Computed values

When a C atom (in C3H8N; bonded to 2 H, N and C) of reacted Zr(NEtMe)4 (split into C9H24N3Zr (on Mo and O) and C3H8N (on Mo)) on half-monolayer (2×1) phase of O in triply coordinated sites on Mo(110) (coverage 0.55 per nm²) is calculated with RPBE ΔSCF on r²SCAN+rVV10 geometries (remark: not checked against measurements; other products may be lower), the core-level C 1s binding-energy shift (relative to C bonded to 2 H, N and C in gaseous Zr(NEtMe)4, after adding the adsorbate-free surface's work function) is -0.60 eV. We ran PBEsol ΔSCF on r²SCAN+rVV10 geometries on a C atom (bonded to 2 H, N and C) of intact adsorbed (3-dimethylaminopropyl)dimethylindium on a-InGaZnO<sub>4</sub> functionalized with OH at 6.9 groups/nm² (coverage 0.86 per nm²) (remark: not checked against measurements; one small patch, and a learned potential made the glass; the surface is metastable, as it has a lower form; partly dissociated, with a bond stretched by over 18%; a bond of the surface opens) and found that its core-level C 1s binding-energy shift (relative to C bonded to 2 H, N and C in gaseous InMe2(dmp)) is -1.14 eV. We ran HSE06 ΔSCF on r²SCAN+rVV10 geometries on a C atom (in C4H10GaO3; bonded to 3 H and C; one of 2 alike) of the adsorbed product of the step O-GaEt2* + O3 → O-GaEt(OOOEt)* (earlier: GaEt3 binds at O-H and loses Et as C2H6) on α-cristobalite SiO<sub>2</sub>(101) with 4.9 Q³ silanols/nm² (coverage 0.61 per nm²) (remark: not checked against measurements; the product may have lower forms) and found that its ΔBE(C 1s) vs. C bonded to 3 H and C in GaEt3(g) is -0.28 eV. When a C atom (bonded to 2 H, N and C; one of 3 alike) of intact adsorbed NEt3 on bare Co(0001) (coverage 1.19 per nm²) is calculated with PBEsol ΔSCF on r²SCAN+rVV10 geometries (remark: not checked against measurements; the hole is probably overscreened in this small cell), the core-level C 1s binding-energy shift (relative to C bonded to 2 H, N and C in gaseous NEt3, after adding the adsorbate-free surface's work function) is -0.16 eV. We ran r²SCAN ΔSCF on r²SCAN+rVV10 geometries on a C atom (in C2H5Zn; bonded to 3 H and C) of the adsorbed product of the step O-H* + ZnEt2 → O-ZnEt* + C2H6 on surface-hydroxylated m-HfO<sub>2</sub>(001) (7.6 OH_br/nm²) (coverage 0.95 per nm²) (remark: not checked against measurements; the product may have lower forms) and found that its core-level C 1s binding-energy shift relative to C bonded to 3 H and C in gaseous ZnEt2 is -1.01 eV, its initial-state part of the C 1s shift (relative to C bonded to 3 H and C in gaseous ZnEt2) is 0.05 eV and its final-state (screening) component of the C 1s core-level shift relative to C bonded to 3 H and one C neighbour in gaseous diethylzinc is -1.06 eV. When a C atom (bonded to 3 H and C; one of 3 alike) of intact adsorbed tBuOH on a-Al<sub>2</sub>O<sub>3</sub> functionalized with OH at 7.2 groups/nm² (coverage 0.90 per nm²) is calculated with r²SCAN ΔSCF on r²SCAN+rVV10 geometries (remark: not checked against measurements; one small patch, and a learned potential made the glass; the surface is metastable, as it has a lower form), the core-level C 1s binding-energy shift (relative to C bonded to 3 H and C in gaseous tBuOH) is 0.26 eV. We ran HSE06 ΔSCF on r²SCAN+rVV10 geometries on a C atom (in C2H7Si; bonded to 3 H and Si; one of 2 alike) of reacted SiHMe3 (split into C2H7Si (on N and Si) and CH3 (on Si)) on bare β-Si3N4(0001) (coverage 0.67 per nm²) (remark: not checked against measurements; the surface is metastable, as it has a lower form; other products may be lower) and found that its core-level C 1s binding-energy shift (relative to C bonded to 3 H and Si in gaseous SiHMe3) is 0.00 eV. We ran r²SCAN ΔSCF on r²SCAN+rVV10 geometries on a C atom (bonded to O and 2 C) of intact adsorbed hexafluoroacetylacetone (enol) on GaAs(110) (clean surface) (coverage 0.74 per nm²) (remark: not checked against measurements; less sure, as electrons probably drifted into a level that the hole pulls down) and found that its C 1s core-electron binding energy (CEBE) shift relative to C attached to O and 2 C in hexafluoroacetylacetone vapor, with heavy neighbors 1.23, 1.43 and 1.54 Å away is -3.21 eV and its final-state (screening) part of the C 1s shift (relative to C bonded to O and 2 C in gaseous Hhfac, 1.23, 1.43 and 1.54 Å from its heavy neighbours) is -1.82 eV. When a C atom (bonded to 3 H and Al; one of 3 alike) of intact adsorbed AlMe3 on Si(100)-(2×1), with one NH2 and one H on each dimer, and every NH2 on the same side of the row (coverage 0.85 per nm²) is calculated with PBEsol ΔSCF on r²SCAN+rVV10 geometries (remark: not checked against measurements), the C 1s binding energy shift relative to C bonded to 3 H and Al in gas-phase trimethylaluminum is -2.42 eV. When a C atom (bonded to 2 H and 2 F) of intact adsorbed CH2F2 on Ru(0001) surface with a 1/4 ML p(2×2) oxygen adlayer in hcp hollow sites (coverage 0.99 per nm²) is calculated with PBEsol ΔSCF on r²SCAN+rVV10 geometries (remark: not checked against measurements), the C 1s CLS (reference: C bonded to 2 H and 2 F in CH<sub>2</sub>F<sub>2</sub> gas, adsorbate-free surface WF added) is -1.95 eV. We ran HSE06 ΔSCF on r²SCAN geometries on a complex of a substitutional Al atom and a substitutional S atom (AlC–SC) in cubic diamond (C) (charge +1, atom: C with 3 C at 1.52 to 1.54 Å and 1 S at 1.70 Å, 1.7 Å from the defect) (remark: such values missed their lab check; one k-point can split like atoms by about 0.3 eV) and found that its ΔE<sub>B</sub>(C 1s) relative to the perfect crystal is 1.57 eV. When a C atom (in CH3O; bonded to 3 H and O) of the adsorbed product of the step MeOH → OMe* + H* (MeOH dissociates at a bond to H) on wurtzite (B4) ZnO with a bare (10-10) surface (coverage 0.75 per nm²) is calculated with HSE06 ΔSCF on r²SCAN+rVV10 geometries (remark: not checked against measurements; the product may have lower forms), the binding-energy shift of the C 1s XPS peak relative to C attached to 3 H and one O in gaseous methyl alcohol is -1.61 eV. We ran r²SCAN ΔSCF on r²SCAN+rVV10 geometries on a C atom (in C6H16HfN2; bonded to 3 H and N; one of 2 alike) of the adsorbed product of the step O-H* + O-Hf(NEtMe)3* → (O)2Hf(NEtMe)2* + HNEtMe (earlier: Hf(NEtMe)4 binds at O-H and loses NEtMe as HNEtMe) on surface-hydroxylated m-ZrO<sub>2</sub>(-111) (4.5 OH_br/nm²) (coverage 0.75 per nm²) (remark: not checked against measurements; the product may have lower forms) and found that its C 1s core-level shift (CLS) vs. C bonded to 3 H and N in gas-phase TEMAH, averaged over 4 such atoms is -0.80 eV, its initial-state C 1s chemical shift relative to C bonded to 3 H and N in gaseous Hf(NEtMe)4, averaged over 4 such sites is 0.02 eV and its final-state relaxation contribution to the C 1s BE shift with respect to C bonded to 3 H and N in the gas-phase tetrakis(ethylmethylamido)hafnium molecule, averaged over 4 such atoms is -0.82 eV. We ran r²SCAN ΔSCF on r²SCAN+rVV10 geometries on a C atom (bonded to 3 H and Si; one of 3 alike) of intact adsorbed SiMe3(OH) on RuAl(110) (clean surface) (coverage 1.00 per nm²) (remark: not checked against measurements; the hole is probably overscreened in this small cell; a charge-transfer final state, so the main line may lie higher) and found that its core-level C 1s binding-energy shift (relative to C bonded to 3 H and Si in gaseous SiMe3(OH), after adding the adsorbate-free surface's work function) is 0.18 eV. We ran RPBE ΔSCF on r²SCAN+rVV10 geometries on a C atom (bonded to 3 H and C; one of 3 alike) of intact adsorbed NEt3 on bare W(110) surface (coverage 0.88 per nm²) (remark: not checked against measurements; the hole is probably overscreened in this small cell; a charge-transfer final state, so the main line may lie higher) and found that its core-level C 1s binding-energy shift (relative to C bonded to 3 H and C in gaseous NEt3, after adding the adsorbate-free surface's work function) is 0.01 eV. We ran RPBE ΔSCF on r²SCAN+rVV10 geometries on a C atom (bonded to 3 H and N; C-N 1.45 Å; one of 4 alike) of intact adsorbed Sn(NMe2)4 on bare Al(111) surface (coverage 0.91 per nm²) (remark: not checked against measurements; partly dissociated, with a bond stretched by over 18%; at best metastable, as a reacted form is lower; the hole is probably overscreened in this small cell; a charge-transfer final state, so the main line may lie higher) and found that its vacuum-referenced C 1s binding-energy shift (using the adsorbate-free surface work function) relative to C bonded to 3 H and N in gaseous Sn(NMe2)4 is -1.19 eV. When a complex of F replacing C and Sc replacing Si (FC–ScSi) in 4H-SiC (4H polytype, charge +2, on the C site with 4 Si at 1.88 to 1.90 Å and the Si site with 4 C at 1.88 to 1.89 Å, atom: C with 3 Si at 1.83 to 1.84 Å and 1 Sc at 2.08 Å, 2.1 Å from the defect) is calculated with HSE06 ΔSCF on r²SCAN geometries (remark: such values missed their lab check), the C 1s core-level shift relative to the same site in the perfect crystal is -0.26 eV and the C 1s core-level binding energy shift relative to the average over C sites in the perfect crystal is -0.29 eV. When a C atom (bonded to 3 C) of intact adsorbed Ru(EtCp)2 on bare Cu(100) surface (coverage 0.99 per nm²) is calculated with r²SCAN ΔSCF on r²SCAN+rVV10 geometries (remark: not checked against measurements; partly dissociated, with a bond stretched by over 18%), the core-level C 1s binding-energy shift (relative to C bonded to 3 C and Ru in gaseous Ru(EtCp)2, after adding the adsorbate-free surface's work function) is -0.83 eV, the initial-state part of the C 1s shift (relative to C bonded to 3 C and Ru in gaseous Ru(EtCp)2, after adding the adsorbate-free surface's work function) is 1.46 eV and the final-state (screening) part of the C 1s shift (relative to C bonded to 3 C and Ru in gaseous Ru(EtCp)2, after adding the adsorbate-free surface's work function) is -2.29 eV. When a C atom (bonded to 3 Si at 1.83 to 1.85 Å and 1 Al at 1.91 Å; bonded to the added Al; 4.0 Å into the 4H-SiC from the interface at the Si face (0001) of 4H-SiC) at Al on Si's site with added H (charge 0; 1.5 Å into the 4H-SiC from the interface at the Si face (0001) of 4H-SiC) in a stack of 4H-SiC with a nitrided SiO<sub>2</sub> dielectric on its polar faces is calculated with HSE06 ΔSCF (remark: atoms' shifts narrowly missed their lab check; one small model of the interface), the C 1s core-level shift relative to the same atom in the defect-free structure is -0.51 eV. When a C atom (in C4H10AlO; bonded to 3 H and C; one of 2 alike) of the adsorbed product of the step AlMe2(OiPr) → AlMe(OiPr)* + Me* on bare Ir(111) surface (coverage 0.98 per nm²) is calculated with r²SCAN ΔSCF on r²SCAN+rVV10 geometries (remark: not checked against measurements; the product may have lower forms), the core-level C 1s binding-energy shift (relative to C bonded to 3 H and C in gaseous AlMe2(OiPr), after adding the adsorbate-free surface's work function) is -0.57 eV, the initial-state part of the C 1s shift (relative to C bonded to 3 H and C in gaseous AlMe2(OiPr), after adding the adsorbate-free surface's work function) is 1.28 eV and the final-state (screening) part of the C 1s shift (relative to C bonded to 3 H and C in gaseous AlMe2(OiPr), after adding the adsorbate-free surface's work function) is -1.85 eV. When a C atom (bonded to 3 H and N; one of 8 alike) of intact adsorbed Hf(NMe2)4 on TiN(100) (clean surface) (coverage 0.86 per nm²) is calculated with RPBE ΔSCF on r²SCAN+rVV10 geometries (remark: not checked against measurements; the hole is probably overscreened in this small cell), the core-level C 1s binding-energy shift (relative to C bonded to 3 H and N in gaseous Hf(NMe2)4, a mean over 8 such atoms, after adding the adsorbate-free surface's work function) is -1.67 eV. When a C atom (in CH3In; bonded to 3 H and In) of reacted InMe3 (split into CH3In (on Pd) and 2 × CH3 (on Pd)) on bare Pd(111) surface (coverage 0.95 per nm²) is calculated with PBEsol ΔSCF on r²SCAN+rVV10 geometries (remark: not checked against measurements; other products may be lower; a charge-transfer final state, so the main line may lie higher), the ΔBE(C 1s) vs. C bonded to 3 H and In in InMe3(g) (adsorbate-free surface work function added) is -0.44 eV. We ran r²SCAN ΔSCF on r²SCAN+rVV10 geometries on a C atom (in C4H10Ga; bonded to 3 H and C; one of 2 alike) of the adsorbed product of the step O-H* + GaEt3 → O-GaEt2* + C2H6 on hydroxylated bixbyite In<sub>2</sub>O<sub>3</sub>(111) surface with 3.4 bridging OH groups per nm² (coverage 0.56 per nm²) (remark: not checked against measurements; the product may have lower forms) and found that its ΔBE(C 1s) vs. C bonded to 3 H and C in GaEt3(g) is -1.54 eV, its initial-state part of the C 1s shift (relative to C bonded to 3 H and C in gaseous GaEt3) is -0.45 eV and its final-state (screening) component of the C 1s core-level shift relative to C bonded to 3 H and one C neighbour in gaseous triethylgallium is -1.09 eV. We ran HSE06 ΔSCF on r²SCAN+rVV10 geometries on a C atom (in C4H10Al; bonded to 3 H and C; one of 2 alike) of reacted AlEt3 (split into C4H11AlO (with OH from the slab, with no bond to the surface) and C2H5 (on Si)) on Si0.5Ge0.5(100), with OH on each dimer's Si and H on its Ge, on alternate sides of the row (coverage 0.82 per nm²) (remark: not checked against measurements; one random arrangement of the alloy; other products may be lower) and found that its C 1s binding energy shift relative to C bonded to 3 H and C in gas-phase AlEt3 is -0.94 eV.